According to r2SCAN, NdAlO3 (space group R-3c, #167) (remark: 4f moments left out) has a net moment of 0.00 μB per atom.
At the HSE06+D3 level, SrSnP2 (space group I-42d, #122) shows a net moment of 0.00 μB per atom.
At the r2SCAN level, RhB (space group P-6m2, #187) shows a net moment of 0.00 μB per atom.
At the rev-vdW-DF2 level, Bi(CO3)F (space group Amm2, #38) shows a net moment of 0.00 μB per atom.